Calculated properties

Fe5CoPt4 [Pmmm] by r2SCAN meta-GGA => density 13.8 g/cm³
CuGaOS [P2₁/c] by r2SCAN meta-GGA => density 4.49 g/cm³
P₃Te₂O₁₂ [R3̄] by r2SCAN meta-GGA => density 3.82 g/cm³
Ca₈CuAu₂ [Cm] by r2SCAN meta-GGA => density 3.62 g/cm³
ZnCo4O8 [C2/m] by r2SCAN+U => density 5.39 g/cm³
CeTm₃S₆ [P2₁/m] by r2SCAN meta-GGA (remark: 4f levels left out) => density 6.06 g/cm³, net magnetisation (Tm-4f moments not included) 0.00 μB per formula unit
Ca₃Pd₂Sb₄ [C2/m] by r2SCAN+rVV10 => density 6.09 g/cm³
In5Sn3 [P4/mmm] by r2SCAN meta-GGA (remark: elastically unstable) => density 7.21 g/cm³
Ni2PdZn4 [I4/mmm] by r2SCAN meta-GGA => density 8.37 g/cm³
SnSe [I4mm] by r2SCAN+rVV10 => density 6.10 g/cm³ [experimental value: SnSe (Pnma): density = 6.179 g/cm³ (273 K)]
Sc₃ZnC [Imma] by r2SCAN meta-GGA => density 3.94 g/cm³
InTi4Te8 [R3m] by r2SCAN+rVV10 => density 5.94 g/cm³
CaIrO3-type aluminum oxide [Cmcm] by r2SCAN meta-GGA (remark: elastically unstable) => density 4.14 g/cm³ [experimental value: Al2O3 (corundum, R-3c): density = 3.98 g/cm³]
Ba₂AuZn₃In₄ [P4̄m2] by r2SCAN meta-GGA => density 7.26 g/cm³
RbMnP₃O₉ [Pnma] by r2SCAN+U => density 2.94 g/cm³
SrBi₂F₈ [C2/m] by r2SCAN meta-GGA (remark: elastically unstable) => density 6.93 g/cm³
Cs2NpPu2S6 [C2/m] by r2SCAN+rVV10 => density 5.56 g/cm³
In₃Ga₁₁ [Immm] by r2SCAN meta-GGA => density 6.55 g/cm³
strontium magnesium molybdate [I4/m] by r2SCAN meta-GGA => density 5.29 g/cm³
Sc₄Ta₂Al₃C₃ [C2/c] by r2SCAN meta-GGA => density 5.62 g/cm³
U₆Co₁₂Ge₄C [Im3̄m] by r2SCAN meta-GGA => density 12.2 g/cm³
MgHf2Rh4Sn [R-3m] by r2SCAN meta-GGA => density 11.6 g/cm³
Sn₃BrF₅ [P2₁/c] by r2SCAN meta-GGA => density 5.01 g/cm³
TlSe-type In₀.₅Ga₀.₅Se by r2SCAN+rVV10 => density 5.62 g/cm³